DFT results

Calculations on Ti2HfS4Se2 (Cm) (at 2 GPa) with HSE06+D3(BJ) yield a theoretical bandgap of 0.58 eV. With TASK, we obtain for PtSCl2 (P-1) (+2.4% biaxial strain in the (100) plane, other dimensions held) a theoretical bandgap of 2.35 eV.